Computed values

compound; space group; case; theory; remark; top zone-centre optical mode [cm-1]
NaInSiO4; No. 82; -; DFT-PBEsol; without LO-TO splitting; 875
NaAgAlF6; No. 5; -; DFT-PBEsol; without LO-TO splitting; 598
Mg3O2Se; No. 71; -; SevenNet-0 (machine-learned potential); without LO-TO splitting; 365
Cu2CdGeS2Te2; No. 42; -; PET-MAD-S 1.6 (machine-learned potential); without LO-TO splitting; 301
Au2CrO2; P-3m1; +0.5% biaxial strain in the (0001) plane; DFT-PBEsol; without LO-TO splitting; 552
YZnPO; No. 166; shear strain of +4.5% between the [1-100] and [11-20] directions; HISS; without LO-TO splitting; 490
InGaSSe; No. 186; shear strain of +0.75% between the [1-100] and [0001] directions; MACE-MPA-0+D3(BJ) (machine-learned potential); without LO-TO splitting; 286
MgAuPd2; No. 123; -; DFT-PBEsol; without LO-TO splitting; 251